Calculated properties

r2SCAN gives Ba₂YCuS₄ (C2/m, monoclinic) a net spin moment of 0.00 Bohr magnetons per atom. r2SCAN predicts that SrRhIrSi₂ (I4̄m2, tetragonal) has a crystallographic density D_x of 8.14 g/cc, a ΔE vs. competing phases of -6 meV per atom, a cohesive energy of the solid of 5.72 eV atom⁻¹ and a total DOS at the Fermi energy of 0.24 per eV per atom. r²SCAN with spin-orbit coupling predicts that Cs₂LiLaSb₂ (P4̄m2, tetragonal) has a spin splitting at the top of the valence band with the r2SCAN meta-GGA of 0.000 meV, a valence-band-edge Rashba constant calculated with r²SCAN of 0.07 eV Å, a r2SCAN spin splitting at the conduction band minimum of 5 meV and a valley splitting energy at the top of the valence band with the r2SCAN meta-GGA of 0.000 meV. PBE gives Ho₃W₂B₁₀ (P6/mmm, hexagonal) an atomic volume of 10.3 A^3/atom. r2SCAN gives BaAuPb (P6̄m2, hexagonal) a theoretical band gap E_g of 0.00 eV. PBE gives Co₂TiGa (Fm3̄m, cubic) a net spin moment of 0.25 Bohr magnetons per atom. When it is measured, the saturation moment per atom is 0.2 μB (L2_1). r²SCAN+rVV10 predicts that Na₆CaSe₄ (P6₃mc, hexagonal) has a crystallographic density D_x of 2.79 g/cc, a ΔE vs. competing phases of 102 meV per atom and a cohesive energy of the solid of 3.15 eV atom⁻¹. r²SCAN+U gives Cs7V2I7Br4 (C2/m) a net spin moment of 0.00 Bohr magnetons per atom. PBE gives beta-cupric pyrophosphate a net spin moment of 0.00 Bohr magnetons per atom. r2SCAN predicts that LuCuSn (F4̄3m, cubic) has a G of 58 GPa and a Young's modulus E of 143 GPa. r2SCAN predicts that Gd₆Ag₂Au (P6̄2m, hexagonal) has a crystallographic density D_x of 8.91 g/cc, a cohesive energy of the solid of 4.01 eV atom⁻¹ and a total DOS at the Fermi energy of 0.83 per eV per atom. r2SCAN gives tellurium(VI) oxide (P6₃22, hexagonal) (non-spin-polarized) an E_form of -0.86 eV atom⁻¹. In the lab, TeO3 (R-3c) shows a formation enthalpy of -348 kJ/mol (298 K). r²SCAN+rVV10 predicts that LiSr₂Mg₂N₃ (R3̄m, rhombohedral) has a crystallographic density D_x of 3.48 g/cc, a ΔE vs. competing phases of 173 meV per atom and a cohesive energy of the solid of 3.59 eV atom⁻¹. HSE06 predicts that CaBi2S4 (R-3m) has a theoretical band gap E_g of 2.04 eV. r2SCAN gives Sr₂CrS₃ (P4/nmm, tetragonal) an atomic volume of 24.7 A^3/atom. r2SCAN predicts that WIr₂B₃ (R32, rhombohedral) has a G of 152 GPa and a Young's modulus E of 396 GPa.